crystal	functional	remark	Em of the substitutional Zr–Al vacancy pair [eV]
volume diffusion of Zr in fcc Al	RPBE	the same calculation in r2SCAN missed its lab check	1.23